TlSbP$_{2}$Se$_{6}$ [R3]; vdW-DF-cx; enthalpy of formation: -0.15 eV/atom
Rb2NaGdCl6 [P4/mnc]; r2SCAN+rVV10; D$_{calc}$: 3.20 g cm⁻³; formation energy with respect to competing phases: 14 meV atom⁻¹; energy of cohesion: 3.96 eV/atom